| Formula | Symmetry | Case | Method | Result | experiment |
|---|---|---|---|---|---|
| Fe2AsS3 | P21 | - | r2SCAN meta-GGA | computed Eg^dir 0.46 eV | - |
| H6 Mg1 Ti2 | P-3m1 | - | GGA-PBE | average volume per atom 7.5 Å³ per atom | - |
| LuScFe3Co | R3m | double counting: fixed, kelvin: 600 | PBEsol+DMFT at 600 K with a fixed double counting | smaller of the magnetic-ion shares of the valence and conduction band edge states in DMFT, taken as 0 when no gap exists or a wide band sets it 0.0 % | - |
| Al2 Cu3 Mn4 Ni3 | P-6m2 | - | r2SCAN meta-GGA | formation energy per atom -0.27 eV per atom | - |
| Cr1 O6 Sb1 Tc1 | P-421m | - | r²SCAN+U | average volume per atom 10.9 Å³ per atom | - |
| Bi1 Fe3 | Pm-3m | - | r2SCAN meta-GGA | net spin moment 2.15 Bohr magnetons per atom | - |
| Cl3 Fe1 | C2/m | - | r²SCAN+rVV10 | computed Eg^dir 1.30 eV | - |
| 4H-InP | P63mc | - | r2SCAN meta-GGA | calculated density 4.70 g/cm3; energy above the convex hull of competing phases -279 meV/atom; cohesion energy 3.27 eV per atom | InP (F-43m): cohesive energy 3.376 eV per atom (298 K); InP (zincblende, F-43m): density 4.8 g/cm³ |
| Ac1 Cu2 La1 Te4 | C2/m | - | GGA-PBEsol | calculated density 6.98 g/cm3; DOS at EF 0.04 per eV per atom | - |
| Br2 Pt2 Se1 | I41/amd | - | HSE06 hybrid DFT | computed energy band gap 2.05 eV | - |
| Bi1 Ca1 Cl1 O2 | I4mm | - | PBEsol, harmonic | lowest Γ-point optical phonon frequency (PBEsol, negative if imaginary) 68 1/cm; ω_max(Γ) (PBEsol, no NAC) 475 1/cm; minimum phonon wavenumber over wave vectors that double the unit cell (DFT-PBEsol, negative when imaginary) 20 1/cm; largest imaginary phonon frequency from PBEsol (shown as negative, 0 if none) 0 1/cm; highest phonon frequency calculated with PBEsol 590 1/cm; PBEsol mean phonon frequency ⟨ω⟩ 244 1/cm | - |
| Mg1 O3 V2 | C2/m | - | r²SCAN+rVV10 | formation energy per atom -2.51 eV per atom | - |